* H interstitial in amorphous In-Ga-Zn-O (In:Ga:Zn = 2:1:2), simulation cell of 161 atoms, sample ID 5: HSE06 (relaxed in HSE06) + transition-state theory with r2SCAN prefactors (remark: a learned potential made the glass; the activation energy is too high, to judge by measurements) log10 of the defect diffusivity in cm²/s, charge +1, 100 °C -19.5, log10 of the defect diffusivity in cm²/s, charge +1, 200 °C -15.6, log10 of the defect diffusivity in cm²/s, charge +1, 300 °C -13.1
* vacant O site in amorphous Ga$_{2}$O$_{3}$, simulation cell of 180 atoms, sample ID 6: HISS + transition-state theory with r2SCAN prefactors (remark: a learned potential made the glass; not checked against measurements; corrected for the glass's own relaxation) log D (base 10, D in cm²/s) at 100 °C with E$_{F}$ pinned at the CBM and trapping in the 0 charge state -36.9
* H interstitial in amorphous In-Zn-O (In:Zn = 1:2), simulation cell of 156 atoms, sample ID 3: HSE06 (relaxed in HSE06) + transition-state theory with r2SCAN prefactors (remark: a learned potential made the glass; the activation energy is too high, to judge by measurements) log10 of the defect diffusivity in cm²/s, charge +1, 100 °C -16.4, log10 of the defect diffusivity in cm²/s, charge +1, 200 °C -13.3, log10 of the defect diffusivity in cm²/s, charge +1, 300 °C -11.2, log10 of the defect diffusivity in cm²/s, charge +1, 400 °C -9.8
* H interstitial in amorphous In-Ga-Zn-O (In:Ga:Zn = 3:1:2), simulation cell of 168 atoms, sample ID 2: DD-PBE0 + transition-state theory with r2SCAN prefactors (remark: a learned potential made the glass; the activation energy is too high, to judge by measurements) log10 of the defect diffusivity in cm²/s, charge +1, 100 °C -20.8, log10 of the defect diffusivity in cm²/s, charge +1, 200 °C -16.6, log10 of the defect diffusivity in cm²/s, charge +1, 300 °C -13.9, log10 of the defect diffusivity in cm²/s, charge +1, 400 °C -12.0
* H interstitial in amorphous In-Ga-Zn-O (In:Ga:Zn = 2:1:3), simulation cell of 162 atoms, sample ID 3: HISS + transition-state theory with r2SCAN prefactors (remark: a learned potential made the glass; the activation energy is too high, to judge by measurements) log10 of the defect diffusivity in cm²/s, charge +1, 100 °C -19.0, log10 of the defect diffusivity in cm²/s, charge +1, 200 °C -15.2, log10 of the defect diffusivity in cm²/s, charge +1, 300 °C -12.7, log10 of the defect diffusivity in cm²/s, charge +1, 400 °C -10.9
* H interstitial in amorphous In-Ga-Zn-O (In:Ga:Zn = 1:3:6), simulation cell of 154 atoms, sample ID 7: HSE06 + transition-state theory with r2SCAN prefactors (remark: a learned potential made the glass; the activation energy is too high, to judge by measurements) log D (base 10, D in cm²/s) at 100 °C with E$_{F}$ pinned at the CBM and trapping in the -1 charge state -15.7, log D (base 10, D in cm²/s) at 200 °C with E$_{F}$ pinned at the CBM and trapping in the -1 charge state -12.6, log D (base 10, D in cm²/s) at 300 °C with E$_{F}$ pinned at the CBM and trapping in the -1 charge state -10.6, log D (base 10, D in cm²/s) at 400 °C with E$_{F}$ pinned at the CBM and trapping in the -1 charge state -9.3
* H interstitial in amorphous Sn-Zn-O (Sn:Zn = 1:2), simulation cell of 154 atoms, sample ID 6: HSE06 (relaxed in HSE06) + transition-state theory with r2SCAN prefactors (remark: a learned potential made the glass; the activation energy is too high, to judge by measurements on In-Ga-Zn oxides; the highest saddle's energy is only estimated) log10 of the defect diffusivity in cm²/s, charge +1, 100 °C -16.8, log10 of the defect diffusivity in cm²/s, charge +1, 200 °C -13.5, log10 of the defect diffusivity in cm²/s, charge +1, 300 °C -11.3, log10 of the defect diffusivity in cm²/s, charge +1, 400 °C -9.8
* H interstitial in amorphous In-W-O (In:W = 5:1), simulation cell of 165 atoms, sample ID 6: HISS + transition-state theory with r2SCAN prefactors (remark: a learned potential made the glass; the activation energy is too high, to judge by measurements on In-Ga-Zn oxides) log10 of the defect diffusivity in cm²/s, charge +1, 100 °C -22.8, log10 of the defect diffusivity in cm²/s, charge +1, 200 °C -18.0, log10 of the defect diffusivity in cm²/s, charge +1, 300 °C -14.8, log10 of the defect diffusivity in cm²/s, charge +1, 400 °C -12.6
* vacant O site in amorphous In$_{2}$O$_{3}$, simulation cell of 180 atoms, sample ID 6: HSE06 (relaxed in HSE06) + transition-state theory with r2SCAN prefactors (remark: a learned potential made the glass; not checked against measurements; corrected for the glass's own relaxation) log10 of the defect diffusivity in cm²/s, charge +2, 100 °C -16.8
* O vacancy in amorphous In–Ga–Zn–O with a cation ratio In:Ga:Zn of 3:1:1, average of all samples: HSE06 (relaxed in HSE06) + transition-state theory with r2SCAN prefactors (remark: a learned potential made the glass; not checked against measurements) log D (base 10, D in cm²/s) at 100 °C with E$_{F}$ pinned at the CBM and trapping in the 0 charge state -19.5
* interstitial H in amorphous InGaZnO4 of low density (5.24 g/cm³), mean over samples: r2SCAN + transition-state theory (remark: a learned potential made the glass; the activation energy is too high, to judge by measurements) log10 of the defect diffusivity in cm²/s, charge +1, 100 °C -17.5, log10 of the defect diffusivity in cm²/s, charge +1, 200 °C -14.2, log10 of the defect diffusivity in cm²/s, charge +1, 300 °C -12.1, log10 of the defect diffusivity in cm²/s, charge +1, 400 °C -10.7
* interstitial H in amorphous In-Ga-Zn oxide (In:Ga:Zn = 2:2:1), mean over samples: HSE06 + transition-state theory with r2SCAN prefactors (remark: a learned potential made the glass; the activation energy is too high, to judge by measurements) log D (base 10, D in cm²/s) at 100 °C with E$_{F}$ pinned at the CBM and trapping in the -1 charge state -17.5, log D (base 10, D in cm²/s) at 200 °C with E$_{F}$ pinned at the CBM and trapping in the -1 charge state -14.1, log D (base 10, D in cm²/s) at 300 °C with E$_{F}$ pinned at the CBM and trapping in the -1 charge state -11.9, log D (base 10, D in cm²/s) at 400 °C with E$_{F}$ pinned at the CBM and trapping in the -1 charge state -10.4